Simulation summary

α-cristobalite SiO2(101) with 4.9 single silanols per nm², surface O atom (bonded to H and Si, and to Hf of the adsorbate; level with the adsorbate-free surface's top heavy atom) beside the adsorbed product of the step Hf-O-H* + SiH(NMe2)3 → Hf-O-SiH(NMe2)2* + HNMe2 (earlier: HfCl4 binds at O-H and loses Cl as HCl, then H2O replaces the grafted group's Cl with OH, releasing HCl (three times)), coverage 0.61 per nm²
functional: r²SCAN on r²SCAN+rVV10 geometries
remark: the product may have lower forms
Bader charge of O (ground state): -1.45 e
Bader charge of O (with the core hole, counting its charge): -0.86 e

first transition state in the aqueous cleavage of the Si-O bond of Si(OH)2-O in the ring Si(OH)2O(SiH2O) (a cluster model of strained SiO2) by OH⁻, 3 further explicit waters, etchant at 1 mol/L, associative path; at this point: Si-O forms
functional: B3LYP-D4/C-PCM
Si-O distance (bond to the leaving group): 1.784 Å
magnitude of the imaginary frequency: 106 cm-1
Si-O distance (forming bond): 2.267 Å
angle between the forming bond and the bond to the leaving group: 164 degrees

proton bound to O at the 180° domain wall on (11-20) in R3c LiTaO3, the Y wall, charge +1, defect at (0.25, 0.625, 0.875) of the non-polar parent's rhombohedral cell, one defect per 81 Å² of wall
functional: PBEsol on r²SCAN+rVV10 geometries
remark: not checked against measurements; a deeper place may be missing; uncorrected for its images' field, which can attract the wall
binding energy to the wall (positive if they attract): 0.098 eV

ordered Hf₀.₅Zr₀.₅O₂ (Pc), Ag-for-Hf substitution (Ag_Hf), polar orthorhombic phase, Hf and Zr in alternate (001) planes, charge -3, atom: O with 2 Zr at 2.09 to 2.11 Å, 1 Hf at 2.15 Å and 1 Ag at 2.32 Å, 2.3 Å from the defect
functional: HSE06 ΔSCF on r²SCAN geometries
remark: such values missed their lab check
core-level O 1s binding-energy shift (relative to the same site in the perfect crystal): -1.06 eV
core-level O 1s binding-energy shift (relative to the mean over O's sites in the perfect crystal): -0.83 eV

amorphous InGaZnO4 (cooled at 3 K/ps), O atom (bonded to 1 In, 1 Ga and 1 Zn at 1.88 to 2.20 Å), defect-free, quenched sample 2
functional: DFT (r2SCAN)
remark: such values missed their lab check; a learned potential made the glass
quadrupole coupling C_Q of ¹⁷O: 4.07 MHz
field-gradient asymmetry η: 0.72

the third transition state in the aqueous cleavage of the Si-O bond of SiF3-OSi(OH)3 (a cluster model of SiO2) by water (helped by H2PO4⁻), 3 further explicit waters, etchant at 1 mol/L, associative path; at this point: H transfer
functional: ωB97M-V/SMD//B3LYP-D4
Si-O Wiberg bond order (bond to the leaving group): 0.43
intrinsic atomic orbital charge on the central Si: 2.02 e
intrinsic atomic orbital charge on the leaving O: -0.90 e

polar Pca2₁ phase of Hf₀.₅Zr₀.₅O₂ with 6.25 cat.% Sc and compensating vacancies on 1.56% of O sites, clamped to the polar phase's (111) plane at -3% biaxial strain, in its own lowest orientation, one quasi-random Hf15Zr15Sc2O63 cell
functional: DFT (LDA)
remark: not checked against measurements
energy relative to the polar Pca21 film: -1.4 meV per formula unit

single Ru adatom on the Co(0001) surface alloy with 25 at.% Bi in the outermost layer
functional: transition-state theory on r²SCAN+rVV10 with RPBE's prefactor
remark: not checked against measurements; the search for paths was incomplete; the adatom is metastable, as it's lower once it enters or rearranges the surface; the added element's arrangement is assumed
rate per path of hopping in the easiest direction (25 °C): 2600 s⁻¹
rate per path of hopping in the easiest direction (100 °C): 160000 s⁻¹
rate per path of hopping in the easiest direction (250 °C): 1.7e+07 s⁻¹
rate per path of hopping in the easiest direction (400 °C): 2.3e+08 s⁻¹

Ge(111):Cl, reaction SiH4(g) + Cl* → H* + SiH3Cl(g) (exchange with a surface group; the two bonds swap partners) at a surface Ge atom, 1.25 nm² cell
functional: transition-state theory on r²SCAN+rVV10
remark: not checked against measurements
log10 of the rate of crossing the barrier in s⁻¹ (from the gas at 1 Torr, per free site, 300 °C): -11.7
log10 of the rate of crossing the barrier in s⁻¹ (from the gas at 1 Torr, per free site, 400 °C): -9.5
log10 of the rate of crossing the barrier in s⁻¹ (from the gas at 1 Torr, per free site, 500 °C): -7.9

amorphous In-Ga-Zn oxide (In:Ga:Zn = 1:1:2), Zn atom (bonded to 5 O at 2.01 to 2.13 Å), defect-free, quenched sample 4
functional: LAK on r²SCAN geometries
remark: such values missed their lab check; a learned potential made the glass
quadrupole coupling C_Q of ⁶⁷Zn: 24.2 MHz

the gas-phase reaction InMe2(OSiMe3) → InMe2 + OSiMe3
functional: a collision-limit estimate on ωB97M-V//PBE0-D3(BJ)
remark: not checked against measurements
log10 of an upper bound on the high-pressure rate constant in s⁻¹ (200 °C): -26.1
log10 of an upper bound on the high-pressure rate constant in s⁻¹ (300 °C): -18.1
log10 of an upper bound on the high-pressure rate constant in s⁻¹ (400 °C): -12.5

ZrCl₄ + Zn(C₂H₅)₂ → Zr(C₂H₅)Cl₃ + Zn(C₂H₅)Cl (gas-phase ligand exchange)
functional: transition-state theory with Eckart tunneling on r²SCAN-D4//ωB97X-D3(BJ)
remark: not checked against measurements; overstated, as the saddle lies below the reactants
log10 of the rate constant in cm³ molecule⁻¹ s⁻¹ (100 °C, high-pressure limit): -13.6
log10 of the rate constant in cm³ molecule⁻¹ s⁻¹ (200 °C, high-pressure limit): -14.0
log10 of the rate constant in cm³ molecule⁻¹ s⁻¹ (300 °C, high-pressure limit): -14.2
log10 of the rate constant in cm³ molecule⁻¹ s⁻¹ (400 °C, high-pressure limit): -14.3